[r2SCAN+rVV10] a single Ru adatom at a close-packed step of V(110) (remark: this method missed its lab check on barriers; the program warned about an electronic state): migration barrier along the step bottom, by hopping = 0.442 eV